Computed values

Crystal & Symmetry & Case & Functional & Remark & Result \\
\hline
a-In–Ga–Zn–O with cation ratio In:Ga:Zn = 1:1:4 & - & Zn atom (bonded to 4 O; 2.73 Å from the defect) at interstitial H (charge -1; as a hydroxyl; nearest metals Zn at 2.2 Å, Zn at 2.3 Å, In at 2.5 Å, Zn at 2.7 Å and Zn at 2.9 Å) & DFT-r2SCAN & not checked against measurements; a learned potential made the glass; metals trap two of the electrons, and in HSE06 such forms are almost never as stable as charge +1; includes a lasting rearrangement of the glass; without the cell's charged background, about 0.2 eV higher per unit of positive charge; with the core hole its sign may differ & initial-state Zn 1s binding energy relative to the average for zinc in the defect-free film -0.23 eV; Zn 1s binding energy shift without final-state effects, relative to the same atom in the absence of the defect 0.20 eV \\
C penetration into Ta(110) & - & 1.6 × 10¹⁴ C atoms/cm², migration from the most favorable site no deeper than 2.15 Å to the most favorable one 2.15–4.3 Å deep & rev-vdW-DF2 + harmonic transition-state theory & - & decadic logarithm of the 200 °C rate coefficient in s⁻¹ -6.6; decadic logarithm of the 300 °C rate coefficient in s⁻¹ -3.1; decadic logarithm of the 400 °C rate coefficient in s⁻¹ -0.7 \\
gas-phase formation of SiHCl₂OCH₃ and HCl from SiHCl₃ and CH₃OH by protonolysis & - & - & transition-state theory with Eckart tunneling on PW6B95-D3(BJ)//ωB97X-D3(BJ) & the same calculation in ωB97M-V missed its lab check on rates & log₁₀ of the rate coefficient in cm³ molecule⁻¹ s⁻¹ at 100 °C in the high-pressure limit -21.8; log₁₀ of the rate coefficient in cm³ molecule⁻¹ s⁻¹ at 200 °C in the high-pressure limit -20.2; log₁₀ of the rate coefficient in cm³ molecule⁻¹ s⁻¹ at 300 °C in the high-pressure limit -19.1; log₁₀ of the rate coefficient in cm³ molecule⁻¹ s⁻¹ at 400 °C in the high-pressure limit -18.4 \\
(102) twinning interface in monoclinic ZrO₂ & - & - & DFT-HSE06 & not checked against measurements & GB energy 0.986 J/m² \\
a free-standing (101) film of 6 cation layers cut from tetragonal (P42/nmc) ZrO2 & - & indexed on a 3.6 × 3.6 × 5.2 Å cell, bare, doped with 2 Gd for Zr and 1 O vacancy per 45 Å² cell, dopants in the second cation layer & PBEsol on r2SCAN+rVV10 geometries & the same calculation in r2SCAN+rVV10 missed its lab check; the doped film is only metastable with the dopants in the middle & segregation energy E_seg relative to the centre of the film (negative if favourable) -0.398 eV per Gd \\
polar orthorhombic (Pca21) HfO2 with Mg on 3.12% of the cation sites and compensating vacancies on 1.56% of the O sites & - & (111) film at -1% biaxial strain, one quasi-random Hf31MgO63 cell, single domain, axis 1 the long one and 3 along the polarization as counted from fluorite & DFT-r2SCAN & not checked against measurements & d33,f (clamped film, out-of-plane) -2.33 pm/V \\
InGaZnO₄ in the amorphous phase & - & H atom (neighbours Ga at 1.79 Å (which has 4 O), Zn at 1.88 Å (3 O); nearest O at 2.63 and 2.64 Å) at an O vacancy holding one H (charge +1; as H on metal; the missing O was bonded to 1 In, 2 Ga and 1 Zn; nearest metals Ga at 1.9 Å, Zn at 2.1 Å, In at 2.3 Å, Ga at 2.5 Å and Ga at 2.9 Å) & LAK on r2SCAN geometries & such values missed their lab check, which had only other elements; a learned potential made the glass & ²H quadrupolar coupling constant (C_Q) 0.038 MHz; quadrupolar asymmetry 0.42 \\
dissociative ionization of gaseous FSO₃H into SO₂(OH) + F⁺ + 2 e⁻ by electron impact & - & parent molecule: fluorosulfonic acid & ωB97M-V//ωB97X-D3(BJ) & not checked against measurements & reaction threshold energy from thermochemistry at 0 K 22.00 eV \\
Cu & Fm-3m & randomly placed interstitial C atoms, 12.0 per 100 lattice sites & r2SCAN on PBEsol geometries & - & approx. Cu share of PDOS(EF) 90 %; approx. C share of PDOS(EF) 10 % \\
zinc-blende BN & - & V_{N}, charge +2, spin 1/2, about Td symmetry, nucleus: B with 4 N at 1.55 to 1.57 Å, 2.57 Å from the atom with the most spin, mean of 12 alike & r2SCAN on HSE06 geometries & in a test radical the isotropic part was over 25% off the all-electron value & a_iso(¹¹B) 2.94 MHz; dipolar hyperfine coupling T of ¹¹B (A∥ = a_iso + 2T) 0.68 MHz \\
gaseous GaH(OH2)⁻ & - & doublet, in loosely held pieces, anion of: aquahydridogallium & ωB97X-D3(BJ) & - & net atomic charge of gallium in the Hirshfeld scheme -0.58 e; Hirshfeld spin population on the Ga atom 0.88 \\
reaction Ti(N(CH3)2)3Cp(g) + Al(CH3)3(g) → TiAl(s) + 15/4 C2H4(g) + 3 HCN(g) + 7/2 CH4(g) & - & - & CCSD(T) with measured sublimation enthalpies and rev-vdW-DF2's formation energy of the solid & - & ΔrH(298 K) 4.79 eV \\